DFT-PBEsol gives ZrVNb2 (Imm2) a density of states within about 0.4 eV of the Fermi level of 1.611 states/eV per atom, a spin polarisation near the Fermi level of -5.91 %, a largest spin moment on one atom of 0.855 μB and an energy of mixing from VNb and ZrNb in the Fd-3m structure of 54 meV/atom.